First-principles data

HfWS2Se2 (space group P3m1), at 0.5 GPa by PBE+D3(BJ) => change in volume -1.120 %
BaMnSb2 (space group #139), at 4 GPa by PBEsol => change in volume -7.577 %
1T-titanium diselenide, at 3 GPa by r2SCAN+D3(BJ) => change in volume -6.566 %
AlB2-type chromium diboride, at 4 GPa by PBE => change in volume -1.627 %
hexagonal nickel selenide (space group #194), at 2.5 GPa by r2SCAN => change in volume -1.889 %
Th5Sb3 (space group #193), at 2 GPa by r2SCAN => change in volume -2.452 %
tetragonal lead titanate, at 8 GPa by r2SCAN => change in volume -8.759 %
InGaAl2O6 (space group #146), at 4 GPa by PBE => change in volume -1.955 %
D022 NbGa3, at 15 GPa by PBEsol => change in volume -8.517 %
Sr2NbWO6 (space group #83), at 8 GPa by r2SCAN => change in volume -3.824 %
Rb2CuSbCl6 (space group #164), at 4.5 GPa by PBEsol => change in volume -14.40 %
defect chalcopyrite cadmium thioaluminate (space group #82), at 6 GPa by PBEsol => change in volume -10.84 %
Ba2MgCl4I2 (space group #139), at 1.5 GPa by PBEsol => change in volume -5.808 %
La2MoN2O2 (space group P-6m2), at 20 GPa by PBEsol => change in volume -9.599 %
Ta3Ru2 (space group P4/mmm), at 4.5 GPa by PBEsol => change in volume -1.649 %
SnPb3 (space group #156), at 1 GPa by LDA => change in volume -2.571 %
CaCeFe2O6 (space group #155), at 8 GPa by PBEsol => change in volume -4.391 %
TiAl3-type TaGa3, at 9 GPa by PBE => change in volume -5.869 %
Sr2NbTiO6 (space group #123), at 16 GPa by PBEsol => change in volume -7.082 %
WMoTe4 (space group P-6m2), at 4 GPa by rev-vdW-DF2 => change in volume -7.593 %
GeBiInTe4 (space group #119), at 4 GPa by PBE => change in volume -8.362 %
LiAgB2Si2 (space group P-3m1), at 6 GPa by PBE => change in volume -6.930 %
CdHg3Zn2O6 (space group #156), at 6 GPa by r2SCAN => change in volume -5.606 %
Fe5Co2PdNi2 (space group #123), at 2 GPa by PBE => change in volume -1.057 %
Li4GaBSb2 (space group #166), at 1.5 GPa by PBE => change in volume -3.852 %
YGe2SbTe5 (space group P3m1), at 2 GPa by rev-vdW-DF2 => change in volume -4.232 %
WMoO6 (space group #129), at 10 GPa by r2SCAN => change in volume -5.704 %
Bi2Sr2CaCu2O8 (space group #139), at 3 GPa by PBE+D3(BJ) => change in volume -3.124 %
TaVO5 (space group #107), at 4 GPa by PBEsol => change in volume -2.638 %
SrAl2PbO6 (space group #123), at 4 GPa by PBEsol => change in volume -2.345 %
hcp zinc (space group #194), at 4 GPa by PBEsol => change in volume -3.945 %
Ta3NbS10 (space group #99), at 1 GPa by PBE => change in volume -1.884 %